DFT results

r2SCAN predicts that orthorhombic TiZrMgO$_5$ (Cmc2$_1$, #36) (under 8 GPa) has a lattice parameter along the a axis of 3.826 Å, a unit-cell parameter b of 9.924 Å, a c of 9.988 Å, a density of 4.263 g/cm³, an average distance from each atom to its closest neighbor of 1.923 Å and a distance from titanium to the closest atom in its first coordination shell of 1.796 Å.
r2SCAN+rVV10 gives CdI2-type silicon disulfide (P-3m1, #164) a lattice parameter along the a axis of 3.280 Å, a c of 5.876 Å, a density of 2.797 g/cm³, an average distance from each atom to its closest neighbor of 2.304 Å, a distance from sulfur to the closest atom in its first coordination shell of 2.304 Å and a longest S–X distance (X = first-shell neighbor) of 2.304 Å. When SiS2 (Ibam) is measured, the density is 2020 kg/m³ (298 K).